Calculated properties

substitutional Cl at the O site in a-InGaZnO with In:Ga:Zn = 1:1:2, O site, d(O–Zn) = 1.97, 2.07 Å and d(O–In) = 2.13, 2.29 Å in the pristine structure
functional: DFT-HSE06
remark: a learned potential made the glass; not checked against measurements; one site in one model
incorporation energy of ½Cl2 into the O vacancy (initial charge 0, final charge +1, Fermi energy at the CBM, negative if exothermic): -1.73 eV
incorporation energy of ½Cl2 into the O vacancy (initial charge +2, final charge +1, Fermi energy at the CBM, negative if exothermic): -2.63 eV

half-Heusler MgAuSn
functional: LAK
remark: not checked against measurements
Sharvin conductance per unit area through the (001) plane: 0.632 ×10¹⁵ S/m²
Sharvin conductance per unit area through the (110) plane: 0.616 ×10¹⁵ S/m²
Sharvin conductance per unit area through the (111) plane: 0.640 ×10¹⁵ S/m²
⟨G/A⟩ in the ballistic limit, averaged over all plane normals: 0.630 ×10¹⁵ S/m²

additional molybdenum atom in the amorphous Ni60Nb40 matrix, largest interstitial voids as initial sites, relaxed, arithmetic mean over sites
functional: PBEsol on r2SCAN geometries
remark: the same calculation in r2SCAN missed its lab check; a learned potential made the glass; some hops end in hardly any well; single hops understate the barrier to diffusion
energy barrier of the most facile single hop: 1.59 eV

Ga2O3 in the amorphous phase, Ga atom (bonded to 4 O at 1.85 to 1.87 Å), quenched sample no. 2, free of defects
functional: DFT-r2SCAN
remark: such values missed their lab check; a learned potential made the glass
⁷¹Ga quadrupole coupling C_Q (eQV_zz/h): 10.0 MHz
quadrupole asymmetry parameter η: 0.65

amorphous In-Ga-Zn oxide (In:Ga:Zn = 5:1:6), Zn atom (bonded to 4 O; 3.93 Å from the defect) at an O vacancy (charge 0; the missing O was bonded to 1 In, 1 Ga and 2 Zn; nearest metals Ga at 1.5 Å, In at 2.0 Å, Zn at 2.1 Å, Zn at 2.8 Å and Zn at 2.9 Å)
functional: DFT-r2SCAN
remark: not checked against measurements; a learned potential made the glass; with the core hole its sign may differ
initial-state Zn 1s core-level binding energy shift relative to the Zn average in the defect-free film: 0.05 eV
Zn 1s BE shift (initial state only, same atom, defective minus pristine): 0.26 eV

C in Fd-3m, Cl on C's site, charge +2, spin 1/2, about C3v symmetry, nucleus: C with 3 C at 1.48 Å and 1 Cl at 2.05 Å, with the most spin
functional: PBEsol on HSE06 geometries
¹³C Fermi contact term a: 91.0 MHz
dipolar ¹³C hyperfine coupling constant T (A∥ = a_iso + 2T): 61.4 MHz
Voronoi atomic spin population ρ: 0.489 electrons

3L MoSe2 (AbA/BcB/AbA), anion positions in capital letters, lowest atomic plane first
functional: HSE06 on r2SCAN+rVV10 geometries
remark: not checked against measurements
calculated Eg: 1.62 eV

clean Si(100)-p(2×2) with buckled dimers, C atom (bonded to 3 H and N; C-N 1.46 Å) of intact adsorbed HfCp(NMe2)3, adsorbed at a surface density of 0.85 × 10¹⁴ per cm²
functional: HSE06 ΔSCF on r2SCAN+rVV10 geometries
remark: not checked against measurements; partly dissociated, with a bond stretched by over 18%
C 1s binding energy shift vs. C bound to 3 H and N in HfCp(NMe2)3 vapor: -0.19 eV

reaction Ru(Me-amd)2(CO)* → Ru(Me-amd)(CO)* + Me-amd* on Ru(10-15), Me-amd: N,N'-dimethylacetamidinate
functional: rev-vdW-DF2
remark: this method puts whole depositions too far uphill
reaction energy at infinite separation of the adsorbed species: -0.66 eV

bare (110)-oriented tungsten surface, Cl atom (bonded to 3 W of the surface; one of 2 alike) of reacted MoOCl4 (split into Cl2Mo (on W), O (on W) and 2 × Cl (on W)), adsorbed at a surface density of 0.88 × 10¹⁴ per cm²
functional: r2SCAN ΔSCF on r2SCAN+rVV10 geometries
remark: not checked against measurements; other products may be lower
Cl 2p3/2 binding energy shift relative to Cl bonded to Mo in gas-phase MoOCl4 (work function of the adsorbate-free surface added): -1.43 eV
initial-state term of ΔEB(Cl 2p3/2) relative to Cl attached to Mo in MoOCl4 gas, after adding the work function Φ of the adsorbate-free surface: 0.96 eV
screening term in ΔEB(Cl 2p3/2) relative to Mo-bound Cl in MoOCl4(g), with the adsorbate-free work function φ added to the Fermi-referenced EB: -2.39 eV

orthorhombic perovskite lead zirconate in Pbam, orthorhombic, silver substitutional on lead, 4h site, CN = 8 (O), d_avg = 2.73 Å
functional: DFT-HSE06
remark: a charge may not be stable
lower end of the stable charge-state range: -3 e

supported Ta cluster of 5 atoms on α-SiO2(101) (cristobalite) with 4.9 single SiOH/nm², unreacted on the surface
functional: DFT-PBEsol
remark: the same calculation in r2SCAN+rVV10 missed its lab check; may include a change of the surface itself; rests on an intact structure that is metastable against reacting with the surface; the flat form may be barely stable, or a saddle; the flat form isn't level
energy of the heaped or upright form less the flat-lying form: -2.84 eV

initially bare monoclinic ZrO2(-111), after replacing 1.5 O per nm² by 2 F each, 1.33 nm² cell
functional: HSE06//r2SCAN+rVV10
change in the vacuum level from the unmodified surface, with potentials aligned deep in the slab: 0.14 eV

elementary step SiH(CH3)3* + * → SiH(CH3)2* + CH3* on Ni(111)
functional: harmonic transition-state theory on RPBE//rev-vdW-DF2
remark: it probably has a faster way to split
log10 of the backward rate constant in site⁻¹ s⁻¹ at 300 °C and unit coverages: -6.6
log10 of the probability of reaction per surface impingement from the gas at 300 °C: -22.0

V_W in free-standing monolayer 2H-WSe2
functional: dielectric-dependent range-separated hybrid r2SCAN
remark: such values missed their lab check
E(2-/-) - E_VBM: 2.28 eV
E_CBM - E(2-/-): 0.30 eV
ε(-1/-2) − E_vac: -3.49 eV

Mo (110), bare, Mo(CO)6 adsorbed on a full inhibitor layer of ethanol (bound by EtOH → C2H5O* + ½ H2; 5.9 per nm²), less one molecule per cell,, 1.54 nm² slab cell, gas phase at 10 Pa
functional: transition-state theory on r2SCAN+rVV10
remark: not checked against measurements; the adsorbed molecule has taken so much charge that it has all but reacted; the inhibitors move aside, over an unknown barrier; the reference layer relaxed to a lower form; with estimated vibrations
log10 of the equilibrium site occupancy (fraction of sites) by the intact molecule at 250 °C, neglecting reactions: 0.0

gas-phase dissociative ionization e⁻ + Mg(NMe2)(OH) → Mg(NMe2)⁺ + OH + 2 e⁻
functional: r2SCAN-D4//ωB97X-D3(BJ)
remark: not checked against measurements; a ground state's spin is unsure
thermochemical threshold Eth(0 K): 11.18 eV

an isolated pair of neutral H and F atoms, lowest electronic state found, head-on collision, by centre-of-mass energy
functional: scalar-relativistic Hartree-Fock
remark: not checked against measurements
internuclear separation at closest approach for E = 1 eV: 0.632 Å
internuclear separation at closest approach for E = 3 eV: 0.600 Å
internuclear separation at closest approach for E = 10 eV: 0.529 Å
internuclear separation at closest approach for E = 30 eV: 0.4278 Å
internuclear separation at closest approach for E = 100 eV: 0.296 Å
internuclear separation at closest approach for E = 300 eV: 0.179 Å

orthorhombic Al3Ni in Pnma, orthorhombic, migration of a lattice Al atom into a neighboring V_Al site, 2.72 Å hop between symmetry-equivalent 8d Al sites, vector (-0.34, 0.11, 0.27) in fractional coordinates
functional: DFT-r2SCAN
remark: not checked against measurements
forward hop barrier: 0.69 eV

the reaction cyclo[C(CCHO)CCHCHCH]* → cyclo[C(CCO)CCHCHCH]* + H* on Rh(211)
functional: harmonic transition-state theory on rev-vdW-DF2
remark: this method missed its lab check on barriers
log₁₀ of the forward rate constant kf (s⁻¹) at 200 °C: 7.4
log₁₀ of the forward rate constant kf (s⁻¹) at 300 °C: 8.5
log₁₀ of the forward rate constant kf (s⁻¹) at 400 °C: 9.3
log10 of the backward rate constant in site⁻¹ s⁻¹ at 300 °C and unit coverages: 6.0

TiAl3 in I4/mmm, O trapped at a vacancy of Ti, O next to 3 Al and 1 Ti
functional: DFT-r2SCAN
remark: not checked against measurements
binding energy of interstitial oxygen to the vacancy excluding ZPE (positive for attraction): 1.06 eV
binding energy Eb between the vacancy and the O interstitial (zero-point vibrations included, positive if binding is favourable): 1.06 eV

gas-phase fragmentation reaction [RhBr(CO)3]⁺ → [CO]⁺ + RhBr(CO)2
functional: ωB97M-V//ωB97X-D3(BJ)
remark: not checked against measurements
dissociation energy at 0 K: 6.69 eV

interface between two L1_2-Al3Sc(111) slabs with 3.5 interfacial C atoms per nm², sequence from the lowest layer up, close-packed rows parallel, top and bottom leads aligned
functional: LAK + Landauer transport
remark: the same calculation in r2SCAN missed its lab check on sharp joins of pure metals; an idealized interface; a lower structure may exist
Sharvin-corrected specific resistance: 1.14 fΩ m²
1 − T̄ (T̄ = mean electron transmission probability): 38.1 %
Landauer conductance per unit area: 0.3340 ×10¹⁵ S/m²

AlH(CH3)2Cl* + NiCl* → AlH(CH3)Cl* + Ni(CH3)Cl* step on the (110) surface of NiAl with mixed Al/Ni termination
functional: r2SCAN+rVV10//rev-vdW-DF2
remark: this method puts whole depositions too far uphill
reaction energy at infinite separation of the adsorbed species: -1.27 eV